With DFT-r2SCAN, we obtain for Mn2In2O7 (Fd-3m) a shear modulus of 109 GPa and a Young's modulus of 281 GPa.

Calculations on Y4N3 (R-3m) with DFT-r2SCAN yield a volume of 17.4 Å³ per atom.

Calculations on Y3LaS6(10-3) surface (P21/m) with r2SCAN+rVV10 yield a surface energy of 0.90 J/m².

Calculations on Sn2Te5 (C2/m) with DFT-r2SCAN yield a density of 5.63 g/cm³, an energy above competing phases of 60 meV/atom and a cohesive energy of 2.65 eV/atom.

Calculations on Sn2Rb2O3 (R-3m) with DFT-r2SCAN yield a bulk modulus of 30 GPa.

With DFT-r2SCAN, we obtain for fcc Y(331) surface a surface energy of 1.09 J/m².

Calculations on BeCd4Te5 (I-4) (temperature: 300) with DFT-PBEsol yield a lattice thermal conductivity in its best direction at 300 K by the Boltzmann equation in PBEsol of 4.08 W/(m K), a mean lattice thermal conductivity with one isotope of each element at 300 K by the Boltzmann equation in PBEsol of 3.95 W/(m K), a share of the heat-carrying phonons' scattering that is by four-phonon collisions at 300 K by the Boltzmann equation in PBEsol of 17.9 %, a free path beyond which half of the heat is carried at 300 K by the Boltzmann equation in PBEsol of 201.3 nm, a lattice thermal conductivity along a at 300 K by the Boltzmann equation in PBEsol of 4.08 W/(m K) and a lattice thermal conductivity along b at 300 K by the Boltzmann equation in PBEsol of 4.08 W/(m K).

With DFT-HSE06, we obtain for SnBa3N (P63/mmc) (remark: the magnetic order is undecided) a net magnetic moment of 0.18 μB per atom.

With r2SCAN+U, we obtain for AlV2O6 (P21) (remark: the magnetic order is undecided) a largest atomic moment of 0.79 μB, a magnetisation of 0.14 T and a lead of parallel spins over the best other order of 0.0 meV per magnetic atom.

With DFT-r2SCAN, we obtain for Co7W (P-6m2) a shear modulus of 98 GPa and a Young's modulus of 257 GPa.

Calculations on Mo6NdSe4S4 (R3) (nonmagnetic calculation) with r2SCAN+rVV10 yield a volume of 19.6 Å³ per atom.

With the bands' velocities (r2SCAN, with PBEsol's spin-orbit correction), we obtain for FeB-type HfSi (Pnma) a plasma energy in r2SCAN of 2.40 eV.

With Boltzmann equation in PET-MAD, on a structure that the potential relaxed and DFT didn't, we obtain for Ta4Ba3O12 (Im-3m) (temperature: 300) a mean width of the phonons, as a share of their frequency, at 300 K by the Boltzmann equation in a learned potential of 1.07 %, a share of the lattice thermal conductivity that is tunnelling between modes at 300 K by the Boltzmann equation in a learned potential of 6.21 %, a share of the heat-carrying phonons' scattering that is by four-phonon collisions at 300 K by the Boltzmann equation in a learned potential of 6.0 % and a free path beyond which half of the heat is carried at 300 K by the Boltzmann equation in a learned potential of 36.8 nm.

With r2SCAN+DMFT at 600 K with no U on the anions and a fixed double counting, paramagnetic, from the conductivity under 0.5 eV, we obtain for Zr2CoSe4 (C2/m) a plasma energy of the conductivity under 0.5 eV by DMFT of 2.87 eV.

With r2SCAN+rVV10, we obtain for S (P3221) a net magnetic moment of 0.00 μB per atom.

With DFT-r2SCAN, we obtain for Nb2Zr2C3 (C2/m) a volume of 13.8 Å³ per atom.

Calculations on Bi4As3Se (Pm) with r2SCAN+rVV10 yield a shear modulus of 17 GPa and a Young's modulus of 45 GPa.

Calculations on AlInO3 (P63/mmc) with PBEsol, with HSE06's band energies yield a weighted electron mobility, the mobility times the density-of-states mass to the power 3/2 of 50 cm²/(V s), a weighted hole mobility, the mobility times the density-of-states mass to the power 3/2 of 140 cm²/(V s), a hole mobility in the basal plane, where the crystal is tetragonal, trigonal or hexagonal of 7 cm²/(V s), an electron mobility along c, where the crystal is tetragonal, trigonal or hexagonal of 280 cm²/(V s) and an ambipolar mobility of 18.8 cm²/(V s).

Calculations on SnHo3N (Pm-3m) (wavelength: 633, thickness: 10) with PBEsol, for the best-conducting or the mean polarisation yield an energy of the lowest plasmon for the best-conducting or the mean polarisation of 0.85 eV.

Calculations on double perovskite MoNiBa2O6 (Fm-3m) (temperature: 300) with Boltzmann equation in r2SCAN+U yield a mean width of the phonons, as a share of their frequency, in r2SCAN+U at 300 K of 1.5 %.

Calculations on beta-V2Zn2O7 with DFT-r2SCAN yield a formation energy of -2.22 eV per atom.

With DFT-r2SCAN, we obtain for FeB2 (Pnma) a lattice thermal conductivity in its best direction at 300 K by the Boltzmann equation in r2SCAN of 57.04 W/(m K) and a share of the lattice thermal conductivity in r2SCAN at 300 K that is left in grains of 50 nm of 39.5 %.

Calculations on elpasolite GaNaRb2F6 with DFT-HSE06 yield a volume of 15.2 Å³ per atom.

Calculations on ZnZr4Si (P4/mcc) with DFT-r2SCAN yield a shear modulus of 52 GPa and a Young's modulus of 135 GPa.

Calculations on Hf2Ba3O7 (I4/mmm) with G0W0 with spin-orbit coupling yield a computed band gap of 5.66 eV.

Calculations on PbB4O7 (Pmn21) with Boltzmann equation in r2SCAN+rVV10 yield a share of the lattice thermal conductivity that is tunnelling between modes at 300 K by the Boltzmann equation in r2SCAN of 4.00 %, a ratio of the best direction's lattice thermal conductivity to the worst's at 300 K by the Boltzmann equation in r2SCAN of 1.49, a lattice thermal conductivity in its worst direction at 300 K by the Boltzmann equation in r2SCAN of 7.89 W/(m K), a mean width of the phonons, as a share of their frequency, at 300 K by the Boltzmann equation in r2SCAN of 0.80 % and a mean lattice thermal conductivity in r2SCAN with dispersion forces at 300 K of 10.0 W/(m K).

With DFT-PBEsol, we obtain for Al3ZnSr2 (Cm) a density of 3.73 g/cm³, an energy above competing phases of 10 meV/atom and a states at Fermi level of 0.42 per eV per atom.

With DFT-r2SCAN, we obtain for V2Ti2AlN3(10-12) surface (P63/mmc) a work function of 3.37 eV.

Calculations on In2Ag2SiSe6 (Cc) with AMSET without the carriers' screening of phonons (r2SCAN's bands fitted to HSE06's, with spin-orbit coupling) yield a mobility of electrons at 600 K by AMSET of 79 cm²/(V s), a peak power factor with electrons at 600 K by AMSET of 3.9 μW/(cm K²), a Seebeck coefficient with 10¹⁹ electrons per cm³ at 600 K by AMSET of -186 μV/K, a peak figure of merit with electrons at 600 K for an assumed lattice of 0.20, a mobility of electrons at 600 K by AMSET along the second-best axis of 77 cm²/(V s) and a rate at which polar phonons scatter electrons in the pure crystal at 600 K of 108.9 per ps.

Calculations on SrMnSe2O6 (P21/c) with r2SCAN+U yield a net magnetic moment of 0.00 μB per atom.

Calculations on Ga5Ta6 (P63/mmc) with DFT-r2SCAN yield a net magnetic moment of 0.00 μB per atom.

Calculations on HgAg2SiTe2Se2 (C2) with DFT-HSE06 yield a computed band gap of 0.84 eV.